Calculated properties

Calculations on rhombohedral Li2Ni3F8 (R-3m, No. 166) with LDA (VWN) yield a largest spin moment on one atom of 1.646 μB.
Calculations on CoZnO2 (P3m1) with SCAN yield a largest spin moment on one atom of 2.634 μB.
Calculations on monoclinic Gd2Pd9Ge3 (C2/c, No. 15) with PBE+U yield a largest spin moment on one atom of 6.900 μB.
Calculations on Gd4Ir9Ge5 (R-3m) with PBE+U yield a largest spin moment on one atom of 6.900 μB.
Calculations on a sheet of ScFeCl6 with PW91 yield a largest spin moment on one atom of 3.883 μB.
In the lab, MnTe (NiAs type, P63/mmc) shows an ordered moment of 5 μB (for Mn). Calculations on orthorhombic manganese monotelluride (MnTe) (Cmc21, No. 36) with GGA-PBEsol yield a largest spin moment on one atom of 4.031 μB.
Calculations on orthorhombic HfZr2VO8 (Amm2, No. 38) with r2SCAN+rVV10 yield a largest spin moment on one atom of 1.028 μB.
Calculations on a 2D slab of BiVBr6 with WC yield a largest spin moment on one atom of 1.860 μB.
Calculations on Cs2Ni2As2O7 (Imm2) with PBE+U yield a largest spin moment on one atom of 2.050 μB.
Calculations on fresnoite-type Rb2V3O8 with r²SCAN yield a largest spin moment on one atom of 0.950 μB.
With LDA+U, we obtain for LiMnF3 (Pm-3m) a largest spin moment on one atom of 4.587 μB.
Measurements on unstrained MnS (α, Fm-3m) find an ordered moment of 5 μB (for Mn, low temperature, neutron diffraction). With DFT-LDA, we obtain for rhombohedral manganous sulfide (MnS) (R-3m, No. 166) (ε_biax = -3.6% in the (0001) plane, all other strains zero) a largest spin moment on one atom of 4.218 μB.